Calculated properties

## SrYScTe4 in P2/m
r2SCAN meta-GGA results
BTE-calculated LTC along the a axis at 300 K using r2SCAN: 3.14 W/(m K)
b-axis lattice thermal conductivity at 300 K from the Boltzmann transport equation with r2SCAN: 3.32 W/(m K)
phonon thermal conductivity along the c axis at 300 K from r2SCAN Boltzmann transport calculations: 1.96 W/(m K)
Λ_50 at 300 K (phonon BTE, r2SCAN): 21.0 nm
average lattice thermal conductivity κ_L at 300 K without isotope scattering (Boltzmann transport equation, r2SCAN): 2.76 W/(m K)
τ_4ph⁻¹/τ_tot⁻¹ for heat-carrying modes (r2SCAN-BTE, T = 300 K): 6.4 %

## Al2Te4O11 in P21/c, (101) surface
r2SCAN meta-GGA results
surface energy per unit area: 0.53 J/m^2

## Te2TlY in R-3m
r²SCAN+rVV10 results
calculated density: 6.68 g cm⁻³
energy above the convex hull of competing phases: -53 meV per atom
cohesive energy of the solid: 4.17 eV/atom
measured: density 6.49 g/cm³ (α-NaFeO2 type, X-ray density)

## O3Rh2 in R-3c
r2SCAN meta-GGA results
V/N: 10.6 Å³ per atom

## Bi3Te6Y in R3m
r²SCAN's bands fitted to HSE06's (with spin-orbit coupling) results
HSE06+SOC band gap of the bands used: 0.06 eV

## spiroffite-type Co2O8Te3
r²SCAN+U results
lowest zone-center optical phonon frequency: 55 cm^-1

## Al4FeSi(110) surface in I4/mcm, spin-restricted
r2SCAN meta-GGA results
surface energy per unit area: 1.33 J/m^2

## Ra4Hf3TiO12 in P4/mmm
r2SCAN meta-GGA results
magnetization M: 0.00 μ_B/atom

## Be2Rh in Fddd
phonons alone in r²SCAN, at 300 K results
r2SCAN electron mean free path at 300 K, including any spin-orbit correction: 5.7 nm
ρ_ph(300 K): 18.25 uOhm cm

## Ga2U in P6/mmm
r2SCAN meta-GGA results
calculated density: 9.82 g cm⁻³
cohesive energy of the solid: 4.10 eV/atom
N(E_F): 0.637 per eV per atom
measured: density 10.3 g/cm³ (AlB2 type, 298 K, X-ray density, X-ray diffraction)

## HfO4Sn in Cmmm
HSE06 with spin-orbit coupling results
calculated band gap: 4.12 eV

## B4MoY in Pbam
HSE06 hybrid DFT results
calculated band gap: 0.52 eV
measured: band gap 0.28 eV (resistivity vs temperature)

## ZrTi2Sb in P42/mmc, (112) surface
r2SCAN meta-GGA results
workfunction: 3.50 eV

## ε-Bi2O3
r2SCAN meta-GGA results
magnetization M: 0.00 μ_B/atom

## zinc blende CdS in F-43m, temperature: 300
Boltzmann equation in r²SCAN+rVV10 results
direction-averaged lattice contribution to the thermal conductivity at 300 K from Boltzmann transport theory at the r2SCAN level: 12.70 W/(m K)
lowest principal lattice thermal conductivity at 300 K from the phonon Boltzmann equation with r2SCAN force constants: 12.70 W/(m K)
ratio of maximum to minimum directional lattice thermal conductivity at 300 K from the Boltzmann transport equation with the r2SCAN functional: 1.00
average relative linewidth ⟨Γ/ω⟩ at 300 K from the r2SCAN phonon Boltzmann equation: 0.92 %
fraction of the phonon thermal conductivity carried by interband tunneling at 300 K (r2SCAN BTE): 0.64 %
measured: CdS (P63mc): thermal conductivity 0.2 W/(cm K) (300 K)

## Cs2Cu2TiTe4 in C222
HSE06 hybrid DFT results
calculated band gap: 1.56 eV